Computed values

compound & symmetry & system & theory & remark & substitution energy E$_{sub}$ [eV] \\
\hline
Zr8C5N3 & R-3m & S substituting for C (site 2 of 3), 1 in 10 & LDA & doubtful: it includes the strain energy of another functional's geometry & -0.6 \\
trigonal Zr$_2$SnS$_6$ & P$\bar{3}$m1, #164 & Te atom occupying a S lattice site (TeS) (site 3 of 3), 1 of 24 replaced & r2SCAN+D3(BJ) & - & 1.4 \\
monoclinic Li$_2$LaBiSe$_4$ & P2/m, #10 & P atom occupying a Se lattice site (PSe) (next to 2 Bi, 1 La and 3 Li), 1 of 16 replaced & PBEsol & - & 2.2 \\
monoclinic Rb$_3$KAg$_2$Sb$_2$ & Pm, #6 & Ba atom occupying a K lattice site (BaK), 1 of 4 replaced & r2SCAN+D3(BJ)-ATM+SOC & doubtful: it includes the strain energy of another functional's geometry & 0.0 \\
NaY2AgSe4 & P2/m & Cd substituting for Ag, 1 in 4 & PBEsol & - & 0.1 \\
stannite-type Cu$_2$ZnGeTe$_4$ & - & Pt atom occupying a Ge lattice site (PtGe), 1 of 4 replaced & r2SCAN+rVV10 & doubtful & 0.6 \\
CaIrO4 & P21/c & Pt substituting for Ir, 1 in 4 & HSE06 & doubtful: it includes the strain energy of another functional's geometry & 1.6 \\
tetragonal SrCo$_2$C$_2$ & I4/mmm, #139 & Ni atom occupying a Co lattice site (NiCo), 1 of 10 replaced & r2SCAN & - & 0.4 \\
monoclinic TaW$_4$Mo & P2$_1$/m, #11 & Sc atom occupying a Ta lattice site (ScTa), 1 of 4 replaced & PBEsol & - & 0.8 \\
monoclinic SbP$_5$ & Cm, #8 & Te atom occupying a P lattice site (TeP) (site 2 of 5), 1 of 30 replaced & rVV10 & doubtful & 0.8 \\
monoclinic W$_5$Si$_3$ & C2/c, #15 & Ag atom occupying a W lattice site (AgW) (15-fold site), 1 of 20 replaced & PET-MAD-S 1.6 (machine-learned potential) & - & 1.8 \\
monoclinic Y$_2$Sc$_3$AlN$_6$ & C2, #5 & Mg atom occupying a Sc lattice site (MgSc) (site 2 of 3), 1 of 12 replaced & HSE06 & doubtful: it includes the strain energy of another functional's geometry & 4.0 \\
hexagonal TiCoSi & P$\bar{6}$2m, #189 & Cd atom occupying a Co lattice site (CdCo), 1 of 9 replaced & SevenNet-l3i5 (machine-learned potential) & - & 2.0 \\
L12 NbRu$_3$ & Pm$\bar{3}$m, #221 & Re atom occupying a Nb lattice site (ReNb), 1 of 8 replaced & PET-OMAD-S (machine-learned potential) & - & 0.5 \\
rhombohedral Mg$_2$GaAl$_3$O$_8$ & R3m, #160 & P atom occupying an O lattice site (PO) (next to 3 Al and 1 Mg), 1 of 32 replaced & r2SCAN & - & 9.3 \\
tetragonal TaMo$_3$ & P4/mmm, #123 & Pb atom occupying a Mo lattice site (PbMo) (site 1 of 4), 1 of 24 replaced & HSE06 & doubtful & 2.7 \\